Simulation summary

mBEEF predicts that MgRh3B (space group Pm-3m) has a mean density of states in a window of roughly ±0.4 eV centred on E_F of 0.690 states/eV per atom.

HSE predicts that BaAs2P(001) surface (space group C2/m) (13.5 Å film) has a computed E_g of 1.0 eV.